## orthorhombic MnCrO₄ in #65, neutral missing Mn atom (V_{Mn}), 24 atoms/cell
PW91 results
density of states N(E) averaged over approximately E_F ± 0.4 eV: 0.343 states/eV per atom
spin polarisation of the electronic states near the Fermi level: -32.83 %
net μ_spin per cell: 4.383 Bohr magnetons
largest local magnetic moment (spin contribution): 2.479 Bohr magnetons

## triclinic Si₆C₅Ge in #1, neutral missing Si atom (V_{Si}) (site 4 of 6), 24-atom host supercell, chemical potentials taken from the elemental phases
SevenNet-0 (machine-learned potential) results
formation energy E_f: 1.13 eV